Within r²SCAN+rVV10, MoTe6V2 in #2 (remark: doubtful) is found to have a density of states within about 0.4 eV of the Fermi level of 0.499 states/eV per atom, a spin polarisation near the Fermi level of 24.68 % and a largest spin moment on one atom of 1.653 μB.
Bi3La4Te in #13 (+0.5% biaxial strain in the (100) plane) was studied in HSE06, where its volume equals 35.9 Å³/atom.
Within r²SCAN+D3(BJ), NbS2Se2Te2W2 in #156 is found to have an energy of formation of -0.60 eV/atom.
SrCoIn in Pnma was studied in PBEsol, where its elastic Debye temperature equals 221.4 K.